Computed values

Compound	Space group	Case	Theory	Remark	Result
monoclinic ordered In₀.₅Al₀.₅Te	Cm	-	MACE-MPA-0 (machine-learned potential)	-	modulus of rigidity (Hill average) 10.37 GPa; polycrystalline Young's modulus (Hill) 25.59 GPa; Poisson's ratio ν_H in the Hill approximation 0.233; aggregate compressional wave velocity V_P 2.468 km/s; polycrystalline shear wave velocity 1.455 km/s; Debye temperature from elastic constants 148.7 K
MgHg5SeTe5	P3m1	-	HSE06	-	computed band gap E_g 0.19 eV
BaMn2NP	Cmcm	-	r2SCAN	not the ground state; doubtful: it relaxed to a cell whose proportions differ from the given one's by over 8%	electronic density of states near the Fermi level (within about 0.2 eV) 0.555 states/eV per atom; spin polarization ratio near the Fermi energy -41.96 %; largest local magnetic moment (spin contribution) 4.227 μB
cubic YB₆	Pm3̄m	+1% axial strain in the [111] direction	AM05	-	electronic density of states near the Fermi level (within about 0.2 eV) 0.122 states/eV per atom